Within rVV10, HfMoS₃Te (P3m1) is found to have a compression modulus of 42 GPa.